Calculated properties

alpha-GaF$_{3}$, $\mathrm{O_{F}}$ defect, at the defect's most favorable μ limit
functional: r2SCAN with HSE06 band edges
charge-state +1 formation energy (E$_{F}$ at the VB maximum): -0.12 eV
charge-state 0 formation energy (E$_{F}$ at the VB maximum): 1.86 eV
charge-state -1 formation energy (E$_{F}$ at the VB maximum): 6.60 eV

triclinic CuC$_{2}$S$_{2}$O$_{6}$F$_{6}$ (space group No. 2), (001) surface plane, terminated by 2 F, with F beneath
functional: r2SCAN+rVV10
theoretical electronic band gap of the surface: 1.21 eV

Sr5In2Bi6 (space group Pbam), (120) surface, ending in half a plane of Sr over SrBi
functional: r2SCAN+rVV10
work function φ: 3.5 eV

monoclinic Cr$_{5}$Se$_{8}$ (space group No. 12), (20$\bar{1}$) surface plane, Se-terminated, with Cr, Se and Se beneath
functional: r2SCAN meta-GGA
work function φ: 5.6 eV

Ca2GeO4 (space group Pnma), Ge on Ca's site, site 4a at 0 0 0, in the growth that favours it most
functional: r2SCAN with HSE06 band edges
remark: further charges may be stable
formation energy with the Fermi level at midgap: 0.81 eV

monoclinic As$_{2}$Se$_{3}$ (space group No. 12), $\mathrm{Se_{i}}$ defect
functional: r2SCAN+rVV10 with HSE06 band edges
remark: further charges may be stable
number of unpaired electrons per defect of charge +2: 0.00
number of unpaired electrons per defect of charge +1: 1
number of unpaired electrons per defect of charge 0: 0.00

orthorhombic Co$_{2}$(SeO$_{3}$)F$_{2}$ (space group No. 62), (010) surface plane, F-terminated, with Co beneath
functional: r2SCAN+U
magnetization integrated within the sphere around each topmost Co atom: 2.55 μ_B

cubic MnCu$_{7}$ (space group No. 225), dilute solid solution of tin
functional: r2SCAN meta-GGA
remark: it replaces Mn; with a chemical potential of -0.18 eV for the replaced atom
heat of solution ΔH$_{sol}$ from the pure element: 0.13 eV